Simulation summary

At the r2SCAN shifted to the HSE06 gap level, NaIn(AsO4)F (C2/c) shows a nc(589 nm) of 1.67, a refractive index at 589 nm normal to the bc plane of 1.69 and a RI at 589 nm (along b) of 1.70.
At the r2SCAN+U+rVV10 shifted to the HSE06 gap level, RbCdTiCl6 (Cc) shows a refractive index at 589 nm at 15° to the c axis of 1.73, a RI at 589 nm (along b) of 1.76 and a n (λ = 589 nm, E at 15° to a) of 1.77.
At the r2SCAN+rVV10 shifted to the HSE06 gap level, WMo2Se4S2 (P3m1) shows a real part of the refractive index at 589 nm with the electric field perpendicular to c of 4.87 and a nc(589 nm) of 3.21.
At the r2SCAN+rVV10 shifted to the HSE06 gap level, Sc3GaTe6 (Cmc21) shows an a-axis refractive index at 589 nm of 4.15, a RI at 589 nm (along b) of 4.02 and a nc(589 nm) of 4.30.
At the r2SCAN+U shifted to the HSE06 gap level, KAg2UCl8 (P-1) shows a n (λ = 589 nm, E at 50° to a) of 1.84, a refractive index at 589 nm in a direction 20° from the b axis of 1.84 and a n (λ = 589 nm, E at 41° to a) of 1.98.
At the r2SCAN shifted to the HSE06 gap level, double perovskite LiLa2OsO6 shows a refractive index at 589 nm at 5° to the c axis of 2.30, a n (λ = 589 nm, E at 41° to a) of 2.34 and a refractive index at 589 nm in a direction 27° from the b axis of 2.40.
At the r2SCAN+rVV10 shifted to the HSE06 gap level, ordered KGa0.5Al0.5Te2 (I-4) shows a real part of the refractive index at 589 nm with the electric field perpendicular to c of 2.76 and a nc(589 nm) of 2.59.
At the r2SCAN shifted to the HSE06 gap level, La(CN2)Br (P21/m) shows a RI at 589 nm (along b) of 2.02, a refractive index at 589 nm nearly normal to the ab plane of 2.05 and a n (λ = 589 nm, E at 9° to a) of 2.50.
According to r2SCAN+U shifted to the HSE06 gap, BiMnO3 (Pnma) has an a-axis refractive index at 589 nm of 3.18, a RI at 589 nm (along b) of 2.90 and a nc(589 nm) of 2.99.
According to r2SCAN shifted to the HSE06 gap, SrScAsO (Pmc21) has an a-axis refractive index at 589 nm of 3.01, a RI at 589 nm (along b) of 2.59 and a nc(589 nm) of 2.62.
At the r2SCAN+rVV10 shifted to the HSE06 gap level, C9H9NNaO7PS (P-1) shows a refractive index at 589 nm in a direction 47° from the b axis of 1.59, a refractive index at 589 nm at 35° to the c axis of 1.89 and a n (λ = 589 nm, E at 33° to a) of 2.00.
According to r2SCAN shifted to the HSE06 gap, Ag4(SeO4)I2 (Pna21) has an a-axis refractive index at 589 nm of 2.32, a RI at 589 nm (along b) of 2.30 and a nc(589 nm) of 2.27.
At the r2SCAN shifted to the HSE06 gap level, SrCdAsF (P4/nmm) shows a real part of the refractive index at 589 nm with the electric field perpendicular to c of 3.31 and a nc(589 nm) of 2.96.
At the r2SCAN shifted to the HSE06 gap level, Na7NbP4 (Pmn21) shows an a-axis refractive index at 589 nm of 3.45, a RI at 589 nm (along b) of 3.55 and a nc(589 nm) of 3.62.
At the r2SCAN+U shifted to the HSE06 gap level, Ca4Ti4O11 (P1) shows a refractive index at 589 nm at 10° to the c axis of 2.10, a n (λ = 589 nm, E at 15° to a) of 2.37 and a refractive index at 589 nm in a direction 12° from the b axis of 2.87.
At the r2SCAN shifted to the HSE06 gap level, CaPb(BO3)2 (R-3) shows a real part of the refractive index at 589 nm with the electric field perpendicular to c of 1.97 and a nc(589 nm) of 1.82.